Simulation summary

Formula & Symmetry & System & Functional & Remark & Result \\
\hline
purple plague (AuAl2) & Fm-3m & Ru substituting for Au, 1 in 8 & PBEsol & - & electronic density of states near the Fermi level (within about 0.4 eV) 0.354 states/eV per atom \\
hexagonal Ba$_5$Al$_5$Si & #187 & neutral V$_\text{Ba}$ defect (16-fold site), calculated in a cell of 44 atoms & r2SCAN+D4+SOC & - & electronic density of states near the Fermi level (within about 0.4 eV) 0.509 states/eV per atom \\
orthorhombic In$_2$AlN$_2$As & #44 & - & MS-PBEl & - & electronic density of states near the Fermi level (within about 0.4 eV) 0.038 states/eV per atom \\
tetragonal FeIn$_2$O$_4$ & #141 & neutral Fe$_\text{In}$ defect, calculated in a cell of 28 atoms & r2SCAN & doubtful & electronic density of states near the Fermi level (within about 0.4 eV) 0.250 states/eV per atom \\
triclinic Pd$_3$InAs & #1 & - & PBEsol & - & electronic density of states near the Fermi level (within about 0.4 eV) 0.392 states/eV per atom \\
trigonal ZrCrGe & #157 & neutral Zr$_\text{Cr}$ defect, calculated in a cell of 27 atoms & r2SCAN+rVV10 & - & electronic density of states near the Fermi level (within about 0.4 eV) 0.541 states/eV per atom; spin polarisation in the vicinity of the Fermi level -9.37 %; total spin moment per cell 15.56 μB; largest local magnetic moment (spin contribution) 2.840 μB \\
tetragonal Zr$_5$Te$_4$ & #87 & Ta$_\text{Zr}$ defect (12-fold site), with 6.67% tantalum & r2SCAN & - & electronic density of states near the Fermi level (within about 0.4 eV) 0.567 states/eV per atom \\
tetragonal PtAgCu$_3$ & #107 & - & HSE06 & - & electronic density of states near the Fermi level (within about 0.4 eV) 0.250 states/eV per atom \\
hexagonal Mg$_3$Pt$_3$Al$_2$ & #193 & neutral V$_\text{Al}$ defect, calculated in a cell of 32 atoms & BEEF-vdW & - & electronic density of states near the Fermi level (within about 0.4 eV) 0.404 states/eV per atom \\
Ni6GeTe2 & I4mm & Se substituting for Te (8-fold site), 1 in 8 & PBEsol & - & electronic density of states near the Fermi level (within about 0.4 eV) 0.671 states/eV per atom \\
TaNb3C2 & Pmn21 & - & LDA & - & electronic density of states near the Fermi level (within about 0.4 eV) 0.433 states/eV per atom \\
Ba2YMoO6 & Fm-3m & La substituting for Y, 1 in 4 & PBEsol & - & electronic density of states near the Fermi level (within about 0.4 eV) 0.359 states/eV per atom \\
orthorhombic La$_2$Ni$_3$IrSn$_4$ & #21 & Pb$_\text{Sn}$ defect (site 2 of 3), sublattice concentration 1/12 & BEEF-vdW & - & electronic density of states near the Fermi level (within about 0.4 eV) 0.673 states/eV per atom \\
monoclinic SnGe$_{11}$ & #6 & neutral V$_\text{Ge}$ defect (site 4 of 11), calculated in a cell of 24 atoms & SCAN & doubtful: a label or description may not fit the structure that was computed & electronic density of states near the Fermi level (within about 0.4 eV) 0.170 states/eV per atom \\
tetragonal Tl$_2$CuNiF$_6$ & #123 & neutral V$_\text{F}$ defect (next to 1 Cu and 1 Ni), calculated in a cell of 30 atoms & r2SCAN+rVV10 & not the ground state & electronic density of states near the Fermi level (within about 0.4 eV) 0.119 states/eV per atom; spin polarisation in the vicinity of the Fermi level -96.98 %; total spin moment per cell 8 μB; largest local magnetic moment (spin contribution) 1.755 μB \\
tetragonal Pd$_{12}$CuIn$_3$ & #123 & Sn$_\text{In}$ defect (site 1 of 2), sublattice concentration 1/6 & HSE06 & - & electronic density of states near the Fermi level (within about 0.4 eV) 0.467 states/eV per atom \\
orthorhombic In$_2$Al & #70 & neutral Al$_\text{i}$ defect, calculated in a cell of 36 atoms & r2SCAN+D3(BJ)-ATM+SOC & - & electronic density of states near the Fermi level (within about 0.4 eV) 0.408 states/eV per atom \\
Ca8BiSb5 & I-4 & neutral Bi-on-Ca antisite (site 2 of 2), 28-atom cell & r2SCAN+SOC & - & electronic density of states near the Fermi level (within about 0.4 eV) 0.475 states/eV per atom \\
tetragonal Ta$_4$W$_3$ & #139 & neutral V$_\text{W}$ defect (next to 8 Ta), calculated in a cell of 35 atoms & r2SCAN & - & electronic density of states near the Fermi level (within about 0.4 eV) 0.822 states/eV per atom \\
rhombohedral Sc$_4$Pd$_3$In & #166 & - & optPBE-vdW & - & electronic density of states near the Fermi level (within about 0.4 eV) 0.743 states/eV per atom \\
Co5Ge3 & P63/mcm & Zn substituting for Ge, 1 in 12 & HSE06 & doubtful: the run may have ended in a false, metastable or unconverged electronic or spin state & electronic density of states near the Fermi level (within about 0.4 eV) 0.149 states/eV per atom; spin polarisation in the vicinity of the Fermi level 21.29 %; total spin moment per cell 27.68 μB; largest local magnetic moment (spin contribution) 1.753 μB \\
cubic RhPdCuIn & #216 & Zn$_\text{In}$ defect, with 12.5% zinc & TASK & - & electronic density of states near the Fermi level (within about 0.4 eV) 0.344 states/eV per atom \\
monoclinic PdAgS$_4$ & #13 & neutral V$_\text{Pd}$ defect, calculated in a cell of 24 atoms & HISS & doubtful: the cell's symmetry or starting geometry may have kept it from a lower structure & electronic density of states near the Fermi level (within about 0.4 eV) 0.349 states/eV per atom \\
monoclinic HfTaSeTeS$_2$ & #6 & - & rVV10 & - & electronic density of states near the Fermi level (within about 0.4 eV) 0.446 states/eV per atom; enthalpy of mixing ΔH$_{mix}$ from the Pm end members HfTaSeTe$_3$ and HfTaSeS$_3$ 19.34 meV atom⁻¹ \\